Q: What does PBEsol give for Y9Al3S2O (#164)?
A: The density of states within about 0.4 eV of the Fermi level is 0.594 states/eV per atom, the shear modulus (Hill average) is 43.62 GPa, the Young's modulus (Hill average) is 110.3 GPa, the highest zone-centre vibration of the computed cell is 437.8 cm⁻¹, the Poisson's ratio (Hill average) is 0.264 and the longitudinal speed of sound in a polycrystal is 5.549 km/s.

Q: What does HSE06 give for a neutral vacancy on the gallium sublattice (site 1 of 5) in InGa5P4As2 (#6) (pure-element reservoirs, 24-atom supercell) (remark: doubtful: it includes the strain energy of another functional's geometry)?
A: The defect formation energy is 4.81 eV.

Task: estimate the HISS result for the (1 0 1) facet of Nb2MoGa2 (#127) (9.3-Å-thick slab) (remark: doubtful: it includes the strain energy of another functional's geometry).
Answer: surface energy 2.73 J/m²

Q: What does MS-B86bl give for Al2B5N7 (#8)?
A: The calculated widest gap near the Fermi level is 2.175 eV and the calculated gap between filled and empty levels is 2.175 eV.